[PBEsol + Landauer transport] interstitially B-doped (011) twin boundary in MnP-type NiSi, 1.51 solute atoms per nm² (remark: the same calculation in r2SCAN missed its lab check on pure metals' clean boundaries; may not be converged): excess specific resistance relative to the clean boundary = 0.060 fΩ m², specific resistance (resistance × area) = 1.84 fΩ m², electron reflection coefficient R (mean) = 51.2 %, G/A (Landauer) = 0.2779 ×10¹⁵ S/m²
[PBEsol + Landauer transport] interstitial H at the Σ3 (111)[1-10] STGB in CsCl-structured NiAl, 7.04 solute atoms per nm² (remark: the same calculation in r2SCAN missed its lab check on pure metals' clean boundaries; may not be converged): excess specific resistance relative to the clean boundary = 0.078 fΩ m², specific resistance (resistance × area) = 0.757 fΩ m², electron reflection coefficient R (mean) = 45.1 %, G/A (Landauer) = 0.5953 ×10¹⁵ S/m²
[r2SCAN + Landauer transport] S at the Σ7 (321)[-111] symmetric tilt grain boundary in fcc Rh, substituting for Rh, 3.7 solute atoms per nm² (remark: this method missed its lab check on pure metals' clean boundaries; the solute changed the boundary's structure; may not be converged): excess specific resistance relative to the clean boundary = 0.047 fΩ m², specific resistance (resistance × area) = 0.551 fΩ m², electron reflection coefficient R (mean) = 56.0 %, G/A (Landauer) = 1.017 ×10¹⁵ S/m²
[PBEsol + Landauer transport] Mg-substituted (112)[1-10] STGB (Mo site) of C11b MoSi2, 4.89 solute atoms per nm² (remark: the same calculation in r2SCAN missed its lab check on pure metals' clean boundaries; may not be converged; sensitive to the cell, as the crystal has few channels): excess specific resistance relative to the clean boundary = -4.5 fΩ m², specific resistance (resistance × area) = 9.20 fΩ m², electron reflection coefficient R (mean) = 57.1 %, G/A (Landauer) = 0.06205 ×10¹⁵ S/m²